Simulation summary

Ti$_2$CSn MAX phase (space group P6$_3$/mmc, #194), +1% strain applied along the [0001] axis
functional: DFT (r2SCAN)
density of states within about 0.2 eV of the Fermi energy: 0.446 states/eV per atom
total energy per atom referenced to zero strain: 1.140 meV atom⁻¹
stress along the uniaxial loading direction (positive for tension): 2.427 GPa

ZrC$_2$ (space group P6/mmm, #191)
functional: WC
density of states within about 0.2 eV of the Fermi energy: 0.318 states/eV per atom
average v$_F$: 8.036 10⁵ m/s